Q: What does SCAN give for Mo3 Re1 S4 Sb2 (Pm, monoclinic) (remark: doubtful: it includes the strain energy of another functional's geometry)?
A: The mixing enthalpy with respect to P21/m Mo2SbS2 and P21/m Re2SbS2 is -11.70 meV/atom.